Calculated properties

| Formula | Symmetry | System | Method | Remark | Result |
|---|---|---|---|---|---|
| KSrLaTeO6 | F-43m | - | hybrid DFT (HSE06) | - | computed minimum direct energy gap 4.718 eV |
| Al3PN2 | Cmc21 | - | DFT (LDA) | doubtful | directionally averaged hole effective mass (harmonic mean) 1.658 m₀ |
| NbTeF2 | P4/mmm | - | DFT (PBEsol) | - | bulk modulus B_0 92 GPa |
| ordered Ge0.25Si0.75O2 | P-4 | uniaxial strain ε = +2% along [100] | GLLB-SC | doubtful | directionally averaged hole effective mass (harmonic mean) 5.258 m₀ |